First-principles data

| crystal | symmetry | functional | remark | result | measured |
|---|---|---|---|---|---|
| VN(100)/ML antimonene contact | - | r2SCAN+rVV10 with HSE06 band edges | this method failed a lab check: a barrier's change between two contacts, against spectra | n-SBH 0.441 eV; p-SBH 1.03 eV | - |
| film of CuAl2(101) (I4/mcm) on TiB(101) (Pnma) | - | r2SCAN+rVV10 | - | work of interfacial separation 4.21 J/m^2; minimum distance across the interface d_min 2.18 Å; ΔΦ (CuAl2 relative to TiB) 1.42 eV | - |
| TiN(001) on an In2O3(11−20) (corundum structure) substrate | - | r2SCAN+rVV10 | - | equilibrium interfacial distance d0 1.87 Å | - |
| film of Dy(10-10) (P63/mmc) on NiSi(001) (Pnma) | - | r2SCAN+rVV10 | - | work of interfacial separation 3.51 J/m^2; minimum distance across the interface d_min 2.68 Å; ΔΦ (Dy relative to NiSi) -1.16 eV | - |
| film of GaN(10-10) (P63mc) on ZnO(10-10) (P63mc) | - | r2SCAN+rVV10 | - | work of interfacial separation 3.27 J/m^2; minimum distance across the interface d_min 1.92 Å; interfacial dipole 0.168 eV | - |
| BaTiSi3O9(0001) (P-6c2)/ZrSiO4(100) (I41/amd) | - | r2SCAN+rVV10 with HSE06 band edges | - | barrier height for holes going from BaTiSi3O9 to ZrSiO4 1.06 eV; barrier height for electrons going from ZrSiO4 to BaTiSi3O9 -0.365 eV | - |
| film of Au(100) (Fm-3m) on ZnSe2(100) (Pa-3) | - | r2SCAN+rVV10 | this method failed a lab check: work of separation | work of interfacial separation 0.828 J/m^2 | - |
| film of Sr2Si(001) (Pnma) on PrSF(001) (P4/nmm) | - | r2SCAN+rVV10 | - | work of interfacial separation 0.758 J/m^2; minimum distance across the interface d_min 2.86 Å; interfacial dipole -1.76 eV | - |
| In0.8125Al0.1875As0.1875Sb0.8125/Al0.4375In0.5625Sb heterojunction, coherently strained to (001)-oriented InAs0.125Sb0.875 | - | HSE06 + spin-orbit coupling | - | barrier height for electrons going from In0.8125Al0.1875As0.1875Sb0.8125 to Al0.4375In0.5625Sb 0.488 eV; barrier height for holes going from In0.8125Al0.1875As0.1875Sb0.8125 to Al0.4375In0.5625Sb 0.00490 eV; computed Eg(In0.8125Al0.1875As0.1875Sb0.8125) 0.211 eV; computed Eg(In0.5625Al0.4375Sb) 0.704 eV | - |
| film of PdTe(10-10) (P63/mmc) on AlGaAs2(100) (P-4m2) [zincblende (110)], fit 3 | - | r2SCAN+rVV10 | this method failed a lab check: work of separation | work of interfacial separation 0.652 J/m^2 | - |
| film of ZrO2(100) (Pca21) on CaMoO4(001) (I41/a) | - | r2SCAN+rVV10 | - | work of interfacial separation 2.14 J/m^2; minimum distance across the interface d_min 2.29 Å; interfacial dipole 0.685 eV | - |
| chalcopyrite cadmium silicon diarsenide | I-42d, #122 | r2SCAN+rVV10 | - | E_form -0.19 eV per atom | formation enthalpy = -74.5 kJ/mol |
| RhTe2 bilayer | - | r2SCAN+rVV10 | - | normal stiffness per unit area 124 GPa/nm; shear stiffness 40.6 GPa/nm; interlayer gap between outermost atomic planes 2.70 Å | - |
| β-Ga1.5In0.5O3/β-Ga2O3 heterojunction, coherently strained to (001)-oriented β-Al0.25In0.25Ga1.5O3 | - | a dielectric-dependent hybrid + spin-orbit coupling | this method failed a lab check: barrier for holes | barrier height for holes going from β-Ga1.5In0.5O3 to β-Ga2O3 0.0454 eV | - |
| Ga0.5625In0.4375As/In0.4375Al0.5625As0.375P0.625 heterojunction, coherently strained to (001)-oriented In0.375Al0.625As | - | HSE06 + spin-orbit coupling | - | barrier height for electrons going from Ga0.5625In0.4375As to In0.4375Al0.5625As0.375P0.625 0.621 eV; barrier height for holes going from Ga0.5625In0.4375As to In0.4375Al0.5625As0.375P0.625 0.511 eV; computed Eg(In0.4375Ga0.5625As) 0.719 eV; computed Eg(In0.4375Al0.5625As0.375P0.625) 1.85 eV | - |
| amorphous Hf0.5Si0.5O1.22N0.52/GaN interface | - | r2SCAN with hybrid band edges | a learned potential made the glass; this method failed a lab check: barrier for electrons | CBO (Hf0.5Si0.5O1.22N0.52 relative to GaN) 2.20 eV | - |